We ran MACE-MPA-0 (machine-learned potential) on LiSr4Ta3O12 in Im-3m and found that its GH is 76.99 GPa, its Hill Young's modulus EH is 192.2 GPa, its elastic constant C11 is 237.8 GPa, its elastic constant C12 is 71.77 GPa, its elastic constant C44 is 73.23 GPa and its Poisson's ratio from the Hill-averaged bulk and shear moduli is 0.248.

We ran PET-MAD-S 1.6 (machine-learned potential) on Ca6Zn5Sn in Immm, no. 71 and found that its GH is 24.53 GPa, its Hill Young's modulus EH is 60.31 GPa, its Poisson's ratio from the Hill-averaged bulk and shear moduli is 0.229, its polycrystalline longitudinal sound velocity is 4.300 km s⁻¹, its transverse sound velocity vt of the polycrystalline aggregate is 2.548 km s⁻¹ and its elastic Debye temperature θD is 286.9 K.